## NbWTe4 in Cm
rVV10 results
heat of formation: -0.17 eV atom⁻¹

## NbTaLi₂O₆ in R3, neutral missing Nb atom (v_Nb), 40-atom simulation cell
r2SCAN meta-GGA results
net spin magnetic moment per cell: 5 μB
maximum local spin moment: 0.875 μB

## PbTl in R3̄m, Ga incorporated on the Tl sublattice (Ga_Tl), doped with 25% gallium
DFT-LDA results
DOS near E_F (about ±0.4 eV): 0.438 states/eV per atom

## (100) AlFeF₅ surface in Immm, d_slab = 3.6 Å
DFT (PBEsol) results
E_vac − E_CBM: 4.74 eV

## Sn₃HfSe₈, 2D slab
DFT (PBEsol) results
IP: 5.99 eV

## ZnMnTe₂ in Pnnm
DFT-LDA results
lattice constant a: 5.354 Å
unit-cell parameter b: 7.254 Å
c-axis lattice parameter: 4.161 Å
ρ: 7.717 g/cm3
mean distance to the closest neighbouring atom: 2.686 Å
min. internuclear distance: 2.677 Å

## ZnMgO₂ in P3m1, neutral interstitial Li atom (Liᵢ), 36-atom supercell at +1.5% equibiaxial strain parallel to (0001), pure elements as reservoirs
SevenNet-l3i5 (machine-learned potential) results
defect formation enthalpy ΔH_f: 0.08 eV

## AlTiO₃ in R3c
MACE-MPA-0 (machine-learned potential) results
lowest optical phonon frequency at Γ (imaginary shown as negative): 207.6 cm⁻¹

## Al₃GaN₄ in P3m1, neutral native Ga interstitial (Gaᵢ), biaxial ε_∥ = +3% on (0001), 32 atoms/cell
DFT (PBEsol) results
displacement d_max of the most displaced host atom: 0.860 Å

## CoCu2 in I4/mmm, (110) surface, 3.5 Å film
DFT (PBEsol) results
net magnetic moment μ: 0.60 Bohr magnetons per atom

## KYS2 in R-3m, (11-20) surface, 8.1 Å film
r2SCAN meta-GGA results
remark: doubtful: it includes the strain energy of another functional's geometry
surface energy: 0.74 J/m²

## Si₂SnGe in P4/mmm
AM05 results
DOS near E_F (about ±0.4 eV): 0.578 states/eV per atom

## (112̄0) Al₂GaSb₃ surface in P3m1, d_slab = 8.8 Å
DFT (PBE) results
IP: 4.75 eV

## (001) rutile-type tungsten(IV) oxide surface, d_slab = 8.0 Å
DFT-LDA results
vacuum work function: 3.95 eV
experiment: WO2 (P21/c): work function 4.95 eV

## PtS2, sheet
DFT (PBEsol) results
E_vac − E_CBM: 4.58 eV

## NaKH₂, film with its surfaces parallel to the (110) planes, approximately 10 Å thick, {100} in cubic notation, with silver replacing the outermost potassium
DFT-LDA results
calculated smallest valence-to-conduction band gap at the same k-point: 2.228 eV

## ZnCdTe₂ in R3m
r2SCAN meta-GGA results
calculated band gap: 1.44 eV

## ReNCl4 in I4, S substituting for N, 1 in 4
r2SCAN meta-GGA results
net spin magnetic moment per cell: 1 μB
maximum local spin moment: 0.525 μB

## Ga₂Au in Fm3̄m, Sn incorporated on the Ga sublattice (Sn_Ga), 1 out of 16
DFT (PBEsol) results
ΔE_sub: 0.20 eV

## PdCo₃ in Imm2
DFT (PBEsol) results
lattice constant a: 2.564 Å
unit-cell parameter b: 8.196 Å
c-axis lattice parameter: 4.399 Å
ρ: 10.17 g/cm3
mean distance to the closest neighbouring atom: 2.482 Å
min. internuclear distance: 2.472 Å

## niobium(IV) oxide in I4₁/a
DFT (PBEsol) results
heat of formation: -2.68 eV atom⁻¹
experiment: NbO2 (deformed rutile, I41/a): formation enthalpy -190.4 kcal/mol (298.15 K, third-law analysis of data at 1673-1823 K, H2 reduction equilibrium)

## (100) Na₂KAsO₄ surface in I4̄2m, d_slab = 8.6 Å
r²SCAN+D3(BJ)-ATM results
remark: doubtful: it includes the strain energy of another functional's geometry
surface energy: 0.73 J/m²

## WMoN2 in P3m1, under -1.6% of biaxial strain in the (0001) plane
revPBE results
DOS near E_F (about ±0.4 eV): 0.382 states/eV per atom

## rhombohedral tungsten(IV) sulfide, 2D slab, 5 layers thick
MACE-MPA-0+D3(BJ) (machine-learned potential) results
cleavage energy E_cl: 0.49 J/m²

## (001) rutile tin(IV) oxide surface, d_slab = 6.4 Å
SCAN results
IP: 7.32 eV
experiment: SnO2 (P42/mnm): ionisation energy 7.9 eV

## (0001) Ti₃S₄ surface in P6₃/m, d_slab = 5.0 Å
DFT (PBEsol) results
surface energy: 1.14 J/m²

## (001) tungsten monocarbide surface in Cmcm, d_slab = 5.9 Å
DFT (PBEsol) results
mean distance to the closest neighbouring atom: 2.012 Å
vertical distance between the film's topmost and bottommost nuclei: 4.380 Å
min. internuclear distance: 1.964 Å

## Pt₂TaSc in Amm2
DFT (PBE) results
remark: doubtful: it includes the strain energy of another functional's geometry
heat of formation: -0.89 eV atom⁻¹

## MoTe2, sheet
DFT (PBE) results
E_vac − E_CBM: 3.78 eV

## SbGaSe₂Te in R3m, 2D slab, 1L
DFT-LDA results
remark: doubtful
IP: 4.67 eV

## (110) ScCuSe₂ surface in I4̄2d, d_slab = 4.0 Å
DFT (PBEsol) results
surface energy: 0.26 J/m²

## AlGaGeO₅ in Pc, Sn incorporated on the Ga sublattice (Sn_Ga) (6-fold site), 1 out of 4
DFT (PBE) results
lattice constant a: 5.939 Å
unit-cell parameter b: 8.242 Å
c-axis lattice parameter: 10.28 Å
mean distance between the dopant and its 6 nearest neighbours: 2.183 Å
relative change in volume per atom: 4.415 %